First-principles data

With RPBE//rev-vdW-DF2, we obtain for SiH3SiH2 adsorbed on Ni-terminated δ-Ni2Si(100) (axes b < a < c) precovered with 22.9 Ni per nm² (1.05 nm² cell) (remark: the same calculation in rev-vdW-DF2 missed its lab check on clean surfaces; a pose with a barely broken bond is lower; an adsorbed state may be short-lived) a formation energy ΔE_f with respect to gaseous SiH4 and H2 of -1.89 eV.